Simulation summary

According to r2SCAN meta-GGA, an O atom (bonded to 2 In and 2 Ga; 3.06 Å from the defect) at an O vacancy (charge +2; the missing O was bonded to 2 In and 2 Ga; nearest metals Ga at 2.0 Å, In at 2.4 Å, In at 3.0 Å, Ga at 3.1 Å and In at 3.3 Å) in amorphous In-Ga oxide (In:Ga = 1:5) (remark: such values missed their lab check; a learned potential made the glass; includes a lasting rearrangement of the glass) has a ¹⁷O quadrupole coupling C_Q (eQV_zz/h) of 2.23 MHz and an asymmetry parameter η of the electric field gradient tensor of 0.80.